hydroxylated monoclinic HfO2(-111) surface (2.3 terminal OH/nm², 2.3 bridging OH/nm²), surface Hf atom (bonded to 7 O and H; 2.0 Å below the adsorbate-free surface's top heavy atom) beside intact adsorbed SiH3(NEt2), at a coverage of 0.76/nm² / r²SCAN on r²SCAN+rVV10 geometries / initial-state Bader charge of Hf (no core hole) 2.61 e / atoms-in-molecules (AIM) charge on Hf with the core vacancy present and its charge counted 2.72 e